First-principles data

monoclinic La₂NaRbBr₈ (space group P2/m) by r²SCAN+rVV10 shifted to the HSE06 gap => photon energy hν at the 1 per micron onset of direct absorption 4.85 eV, calculated excess of the optical onset over the energy gap 0.09 eV, photon energy hν at the 10 per micron onset of direct absorption 5.09 eV, optical absorption coefficient for vertical transitions at a wavelength of 589 nm 0.00 per μm, ideal solar cell efficiency for a 0.5 μm thick absorber with direct absorption only 0.0 %
BaPb(SO4)2 (space group Pmc21) by r²SCAN shifted to the HSE06 gap => photon energy hν at the 1 per micron onset of direct absorption 6.31 eV, calculated excess of the optical onset over the energy gap 0.23 eV, photon energy hν at the 10 per micron onset of direct absorption 6.74 eV, optical absorption coefficient for vertical transitions at a wavelength of 589 nm 0.00 per μm, ideal solar cell efficiency for a 0.5 μm thick absorber with direct absorption only 0.0 %